Calculated properties

GGA-PBEsol predicts that a (101)-oriented film of LaFe2P2 (about 7 Å thick (on the ordered crystal's own axes), with N for the outermost P) has a work function of 3.51 eV. mBJ gives HfSnSi2O8 (Imm2) a hole mass (harmonic mean over directions) of 1.843 m_e.